Computed values

ZnSeO3 (C2/m) | HSE06 | calculated monolayer band gap: 5.51 eV